Computed values

PW91 predicts that BaCuCoAs2 (I-4m2) (remark: doubtful: it includes the strain energy of another functional's geometry) has an enthalpy of formation of -0.5 eV per atom. HSE03 gives the (010) facet of monoclinic Ge1 N4 Si2 (P21/m) (5.9 Å film) an EA of 4.2 eV.